DFT results

When a neutral Cu vacancy in CuC2N2S2 (P-1) (28-atom cell, from the pure elements) is calculated with SevenNet-l3i5 (machine-learned potential) (remark: doubtful: it includes the strain energy of another functional's geometry), the defect formation energy is 2.28 eV.

We ran MACE-MPA-0+D3(BJ) (machine-learned potential) on a neutral As vacancy (site 2 of 3) in In4Al4As3Sb5 (Cm) (48-atom cell, from the pure elements) and found that its defect formation energy is 3.21 eV.

We ran optB88-vdW on a neutral H interstitial defect in tetragonal BZO (I4/mcm) (30-atom cell, μi = μi(pure element)) (remark: doubtful: it includes the strain energy of another functional's geometry) and found that its defect formation energy is 2.29 eV.

We ran PET-OMAD-S (machine-learned potential) on a neutral Si-site vacancy in cubic strontium disilicide (P4132) (24-atom host supercell, Sr-rich regime) and found that its defect formation energy is 0.33 eV.

We ran PET-OMAD-S (machine-learned potential) on a neutral Te-site vacancy (site 2 of 5) in trigonal Bi4P2Te5Se (P3m1) (36-atom cell, μi = μi(pure element)) and found that its defect formation energy is 1.02 eV.

When a neutral W-site vacancy in tetragonal WCu (P4/mmm) (in-plane strain: -3% biaxial, plane: (001), cell size: 32 atoms, μ_W at the W-rich limit) is calculated with DFT-PBEsol, the defect formation energy is 1.11 eV.

We ran DFT-PBE on a neutral Cd antisite on the Zn site in rhombohedral CdZnSeTe (R3m) (28-atom cell, μi = μi(pure element)) and found that its defect formation energy is 0.16 eV.

We ran PBEsol+D3(BJ) on a neutral Ga-on-In antisite in In2GaAlO6 (P-6m2) (30-atom cell, from the pure elements) (remark: doubtful: it includes the strain energy of another functional's geometry) and found that its defect formation energy is -0.41 eV.